## amorphous InGaZnO4 of low density (5.24 g/cm³), O atom (bonded to 2 Ga and 1 Zn; 3.95 Å from the defect) at interstitial H (charge +1; as a hydroxyl; nearest metals In at 2.6 Å, Zn at 2.6 Å, Ga at 2.7 Å, In at 2.8 Å and Zn at 2.8 Å)
r2SCAN meta-GGA results
remark: not checked against measurements; a learned potential made the glass; without the cell's charged background, about 0.2 eV higher per unit of positive charge; with the core hole its sign may differ
initial-state chemical shift of the O 1s binding energy from its mean in the defect-free film: 0.43 eV
initial-state ΔBE(O 1s) vs. the same atom without the defect: 0.40 eV